tetragonal LaNaO2 [I41/amd, No. 141]
functional: r2SCAN
net spin moment: 0.0 μB per atom